Simulation summary

According to DFT-PBEsol, a MnP-type nickel germanide(001) slab (5.7 Å slab) has a surface energy of 1.60 J/m2.
At the DFT-PBE level, the (110) surface of GeSiO4 (C2221) (5.0 Å film) (remark: doubtful: it includes the strain energy of another functional's geometry) shows a surface energy of 0.58 J/m2.
At the DFT-PBEsol level, La2TaNbO8 (#3) shows a formation energy per atom of -3.30 eV atom⁻¹.
According to WC, the point defect Va_{Zr}^{×} in cubic zirconium mononitride (supercell of 32 atoms, under zirconium-rich conditions) (remark: doubtful: it includes the strain energy of another functional's geometry) has a formation energy of 3.68 eV.
At the r2SCAN+rVV10 level, a TiW(010) slab (#65) (9.0 Å slab) shows a theoretical Eg of 0.00 eV.
At the PBEsol+D3(BJ) level, a MgHgS2(11-20) slab (#160) (8.1 Å slab) shows a surface energy of 0.69 J/m2.
According to DFT (LDA), a sheet of NbMoSe4 (Cm) (1 layer) has a density of states within about 0.2 eV of the Fermi energy of 0.639 states/eV per atom.
According to DFT-PBEsol, Ta3CN2 (Amm2) has a formation energy per atom of -1.02 eV atom⁻¹.